Formula, System, Theory, Remark, Result
low-density a-InGaZnO4 (ρ = 4.75 g/cm³), "O atom (bonded to 1 In, 1 Ga and 1 Zn; 3.86 Å from the defect) at interstitial H (charge -1; as H on metal; nearest metals Ga at 1.6 Å, Zn at 2.4 Å, Ga at 3.3 Å, Zn at 3.4 Å and Zn at 3.5 Å)", DFT-r2SCAN, such values missed their lab check; a learned potential made the glass; usually not the lowest form at this charge, quadrupole coupling C_Q of ¹⁷O -4.24 MHz; field-gradient asymmetry η 0.41
amorphous gallium zinc oxide with an atomic Ga:Zn ratio of 5:1, "O atom (bonded to 2 Ga and 1 Zn; 2.84 Å from the defect) at an O vacancy holding two H (charge 0; as two H on metals; the missing O was bonded to 3 Ga; nearest metals Ga at 1.6 Å, Ga at 2.0 Å, Ga at 2.1 Å, Ga at 3.5 Å and Ga at 3.5 Å)", LAK on r2SCAN geometries, such values missed their lab check; a learned potential made the glass, quadrupole coupling C_Q of ¹⁷O 3.76 MHz